## Ca2Au3As (Cmce)
DFT (r2SCAN) results
crystallographic density D_x: 9.38 g/cc
energy relative to competing phases: 30 meV atom⁻¹
cohesive energy per atom: 3.73 eV atom⁻¹
D(E_F): 0.32 per eV per atom

## TlMn4S8 (R-3m)
DFT (r2SCAN) results
crystallographic density D_x: 3.67 g/cc
energy relative to competing phases: 0 meV atom⁻¹
cohesive energy per atom: 3.74 eV atom⁻¹
D(E_F): 0.42 per eV per atom

## CuGaGeS4 (I-4)
DFT (r2SCAN) results
crystallographic density D_x: 3.93 g/cc
energy relative to competing phases: 2 meV atom⁻¹
cohesive energy per atom: 3.78 eV atom⁻¹
expt.: CuGaGeS4 (tetragonal): density 3.88 g/cm³ (calculated from lattice parameters, X-ray)

## Ag2CuSbS4 (I-42m)
DFT (r2SCAN) results
crystallographic density D_x: 4.91 g/cc
energy relative to competing phases: 33 meV atom⁻¹
cohesive energy per atom: 3.20 eV atom⁻¹
D(E_F): 0.00 per eV per atom